First-principles data

Neutral V(In) (site 1 of 2) in monoclinic In2Ga5P4As3 (Cm) (28-atom supercell, referenced to the pure elements) was studied in DFT-LDA (remark: doubtful: it includes the strain energy of another functional's geometry), where its formation enthalpy equals 3.75 eV.
Neutral V(O) in monoclinic Hg2OCl (C2/c) (32-atom supercell, referenced to the pure elements) was studied in r²SCAN+D3(BJ), where its formation enthalpy equals 1.70 eV.
Neutral V(Pt) (site 1 of 4) in tetragonal Hf2Pt9Bi (P4/mmm) (24-atom supercell, referenced to the pure elements) was studied in SevenNet-l3i5 (machine-learned potential), where its formation enthalpy equals 0.30 eV.
Neutral V(Cu) (next to 10 Cu and 2 Rh) in cubic RhCu7 (Fm-3m) (supercell size: 32 atoms, chemical potential limit: Rh-rich) was studied in r²SCAN, where its formation enthalpy equals 1.39 eV.
Neutral V(Co) in tetragonal Co4PdSe8 (I-4m2) (26-atom supercell, referenced to the pure elements) was studied in GGA-PBEsol, where its formation enthalpy equals 2.08 eV.
Within HSE, a neutral B-on-Rh antisite (site 3 of 4) in Rh4Cu2B3 (Amm2) (36-atom cell, from the pure elements) (remark: doubtful: it includes the strain energy of another functional's geometry) is found to have a formation enthalpy of 4.13 eV.
Neutral V(S) (next to 1 Pt and 2 Sn) in a sheet of TaSnPtS6 (27-atom supercell, referenced to the pure elements) was studied in GGA-PBEsol, where its formation enthalpy equals 0.38 eV.
Within r²SCAN+D3(BJ)-ATM, neutral V(S) (site 4 of 6) in rhombohedral Zn7S6Se (R3m) (42-atom supercell, referenced to the pure elements) is found to have a formation enthalpy of 4.25 eV.